Simulation summary

formula  case  method  interatomic distance r(Ga-P) for the bond to the departing group [angstrom]  abs(ν_imag) [cm-1]
the first transition state in the aqueous cleavage of the Ga-P bond of Ga(OH)2(H2O)-PH2 (a cluster model of GaP) by HF  4 further explicit waters, etchant at 1 mol/L, a path on which the metal first binds the new group; at this point: H transfer  B3LYP-D4/C-PCM  2.363  804
second transition state (TS2) on the pathway in which OH⁻ attacks Ga(OH)₂(H₂O)-PH₂ (a cluster representing GaP) in water and breaks its Ga–P bond  2 further explicit waters, etchant at 1 mol/L, hydrolysis; at this point: H transfer  B3LYP-D4/C-PCM  4.007  860